First-principles data

With B3LYP-D4/C-PCM, we obtain for the second intermediate in the aqueous cleavage of the Si-N bond of Si(OSiH3)(NH2)2-NHSiH3 (a cluster model of silicon oxynitride) by water (helped by H3PO4) (3 further explicit waters, etchant at 1 mol/L, associative path; at this point: adduct) an internuclear distance of the scissile Si–N bond to the leaving group of 1.722 Å.

With B3LYP-D4/C-PCM, we obtain for the second intermediate in the aqueous cleavage of the Si-N bond of SiCl(OH)2-NHSiH3 (a cluster model of nitride with leftover Cl) by acid hydrolysis with H3O⁺ (3 further explicit waters, etchant at 1 mol/L, associative path; at this point: adduct) an internuclear distance of the scissile Si–N bond to the leaving group of 1.930 Å.

Calculations on the first transition state in the aqueous cleavage of the Si-N bond of Si(OH)-NH at a corner of the cage Si4(NH)6, whose other corners bear H (a cluster model of silicon nitride) by water (helped by H3PO4) (3 further explicit waters, etchant at 1 mol/L, associative path; at this point: Si-O forms) with B3LYP-D4/C-PCM yield an internuclear distance of the scissile Si–N bond to the leaving group of 1.734 Å, a magnitude of the unstable-mode frequency of 86 1/cm, a length of the forming Si–O bond of 2.559 Å and an entering group–reaction centre–leaving group angle of 87 deg.

With B3LYP-D4/C-PCM, we obtain for the second transition state in the aqueous cleavage of the Si-N bond of Si(OH)3-NHSiF3 (a cluster model of silicon nitride) by water (3 further explicit waters, in pure water, associative path; at this point: Si-N breaks and H transfer) an internuclear distance of the scissile Si–N bond to the leaving group of 1.977 Å and a magnitude of the unstable-mode frequency of 661 1/cm.